First-principles data

Within r2SCAN+rVV10, C₁₈H₁₅Cl₃PSb (P-1) is found to have an electron effective mass m* along a direction tilted 22° from the reciprocal axis b* of 3.1 m_0, a CB effective mass me* at 23° from the a* direction of 5.2 m_0 and an electron m* at 19° relative to [11−1] of 6.4 m_0.